DFT results

When an unsupported (110) film with a thickness of 0.45 nm, made of cubic titanium mononitride (TiN) (Fm-3m) (thickness 3 ML, temperature 300 K, current direction [001]) is calculated with r2SCAN meta-GGA (remark: not checked against measurements), the ballistic conductance per width is 4.90 G₀/nm, the ballistic conductance per cross-sectional area is 0.845 ×10¹⁵ S/m², the ratio to the bulk's ballistic conductance per area is 0.751 and the ratio to the bulk's conductivity (at the same constant relaxation time) is 0.441. When the Ruddlesden-Popper form of Sr2TiO4 (biaxially strained (001) film, ε = +0.5%, space group I4/mmm) is calculated with DD-PBE0 on r2SCAN+rVV10 geometries (remark: not checked against measurements), the calculated band gap is 3.79 eV. We ran PBEsol + a Boltzmann size-effect model on Heusler Au2ScAl (orientation-averaged, single crystal, diffuse surface scattering (p = 0)) (remark: not checked against measurements; its bulk resistivity comes from a calculation that missed its lab check; the phonons aren't converged; the lattice has imaginary phonons at 295 K in one or more functionals) and found that its square-wire resistivity at 295 K (5 nm wide) is 60.0 μΩ cm, its square-wire resistivity at 295 K (10 nm wide) is 49.1 μΩ cm, its square-wire resistivity at 295 K (20 nm wide) is 43.9 μΩ cm and its square-wire resistivity at 295 K (50 nm wide) is 41.0 μΩ cm. When an O atom (bonded to 1 In, 1 Ga and 2 Zn; 2.77 Å from the defect) at an O vacancy holding one H (charge +1; as H on metal; the missing O was bonded to 1 In, 1 Ga and 2 Zn; nearest metals Ga at 1.9 Å, Zn at 2.3 Å, Zn at 2.4 Å, In at 2.5 Å and Zn at 3.2 Å) in amorphous-phase InGaZnO4 is calculated with HSE06 on r2SCAN geometries (remark: such values missed their lab check; a learned potential made the glass), the quadrupole coupling C_Q of ¹⁷O is 1.59 MHz. When zirconium-alloyed HfO2 in the tetragonal P42/nmc structure with the solute occupying 75% of cation positions and filling one by one the adjacent cation layers stacked along the a axis of the polar cell (σ = 0, Zr24Hf8O64 supercell) is calculated with DFT-LDA (remark: the same calculation in r2SCAN+rVV10 missed its lab check), the energy relative to the polar Pca21 phase is 24.9 meV per formula unit. We ran ωB97M-V without VV10//ωB97X-D3(BJ) on gaseous InH(OtBu) (name: (tert-butoxo)hydridoindium) (remark: not checked against measurements) and found that its mean static electronic polarizability is 15.1 Å³. When the gas-phase reaction BH2(SiH3) → BH(SiH3) + H is calculated with r2SCAN-D4//PBE0-D3(BJ) (remark: not checked against measurements), the bond dissociation enthalpy at 298 K is 403.8 kJ/mol. We ran PBEsol on HSE06 geometries on a defect pair of substitutional carbon on the oxygen site and substitutional nitrogen on the oxygen site in monoclinic gallium(III) oxide (defect charge 0, electron spin 1/2, sites O (CN 3, ⟨O–Ga⟩ = 1.87 Å) and O (CN 3, ⟨O–Ga⟩ = 1.87 Å), point symmetry close to Cs) (remark: this charge is never the stable one) and found that its net spin on all the C atoms is 0.44 electrons, its net spin on all the Ga atoms is 0.20 electrons, its net spin on all the N atoms is 0.15 electrons and its net spin on all the O atoms is 0.21 electrons. When the reaction O-H* + Hf(OiPr)4 → O-Hf(OiPr)3* + iPrOH (Hf(OiPr)4 = tetraisopropoxohafnium) on β-Si3N4(0001) with mixed OH/NH termination (6.0 and 6.0 groups per nm², respectively) (A = 1.50 nm², P = 10 Pa) is calculated with transition-state theory on ωB97M-V//r2SCAN+rVV10 (remark: not checked against measurements; the slab has a lower form), the Arrhenius activation energy of desorption of the gaseous product (250 °C) is 0.88 eV and the log10 of the rate constant of desorption of the gaseous product in s⁻¹ (250 °C) is 10.1. When the second transition state in the aqueous cleavage of the Si-C bond of Si(OH)2F-CH2SiH3 (a cluster model of SiC or SiCO) by HF2⁻ (3 further explicit waters, etchant at 1 mol/L, associative path; at this point: Si-C breaks and H transfer) is calculated with ωB97M-V/SMD//B3LYP-D4, the Si-C Wiberg bond order (bond to the leaving group) is 0.44, the intrinsic atomic orbital charge on the central Si is 1.92 e and the intrinsic atomic orbital charge on the leaving C is -1.09 e. When TaCp(CO)2 adsorbed on N-terminated ε-TaN(10-11) is calculated with r2SCAN+rVV10//rev-vdW-DF2 (remark: the same calculation in rev-vdW-DF2 missed its lab check), the formation energy (against Ta(s), CH4(g), H2O(g) and H2(g)) is 5.72 eV. When P_Al at the ISF on the (111) plane in cubic aluminum (Al) (Fm-3m) is calculated with r2SCAN (VASP), the Bader charge of P (on the site nearest the fault plane) is -1.8 e, the shortest P-Al distance (on the site nearest the fault plane) is 2.699 Å, the displacement of P off its site (on the site nearest the fault plane) is 0.17 Å, the Bader charge of P (far from the fault) is -1.7 e, the shortest P-Al distance (far from the fault) is 2.798 Å and the displacement of P off its site (far from the fault) is 0.02 Å. We ran rev-vdW-DF2 on adsorbed HN(CH3)2 on Si-terminated C54-TiSi2(111) (remark: this method missed its lab check) and found that its adsorption energy (negative if bound) is -0.97 eV and its formation energy (against CH4(g), NH3(g) and H2(g)) is 0.92 eV. We ran r2SCAN-D4/SMD//B3LYP-D4 on Ge-Si bond breaking by H2O in the water-solvated GeH(OH)2-SiH3 cluster model of SiGe (direct reaction in pure water with 3 more waters included explicitly, no intermediate adduct) (remark: this method missed its lab check) and found that its Gibbs energy of the reactant complex relative to the separated reactants (25 °C) is 6.0 kJ/mol, its Gibbs energy of the first transition state relative to the separated reactants (Ge-O forms, Ge-Si breaks and H transfer, 25 °C) is 152.5 kJ/mol, its Gibbs energy of the intermediate relative to the separated reactants (with the bond broken and a new group on the center, 25 °C) is 140.2 kJ/mol and its Gibbs energy of the product complex relative to the separated reactants (25 °C) is -14.2 kJ/mol. We ran rev-vdW-DF2 with HSE06 band edges on interstitial Mo in zinc-blende InAs (F-43m) (with the pure elements as reservoirs) (remark: a lower state may be missing; not checked against measurements) and found that its formation energy with Fermi level in mid gap is 3.30 eV and its most stable charge with Fermi level in mid gap is 3 e. We ran ωB97M-V/SMD//B3LYP-D4 with no outer waters on [Zr(OH)2(H2O)6]²⁺ in aqueous solution (snub disphenoid, spin singlet) and found that its HOMO energy is -11.054 eV, its LUMO energy (may be a diffuse state) is 0.344 eV, its continuum solvation energy is -979.8 kJ/mol and its dipole moment (about the center of mass) is 14.17 D.